Computed values

1. initially clean Cu(100) after adsorption of 11.8 N atoms per nm², 1.01 nm² cell: r2SCAN+rVV10 (remark: from a provisional projection; the slab may be too thin) initial-state average ICOHP of the back bonds to Cu left unbroken, for surface Cu that gains 2 added N neighbors -0.87 eV, ICOHP_avg,after of retained Cu–Cu back bonds for surface Cu coordinated by 2 added N -0.50 eV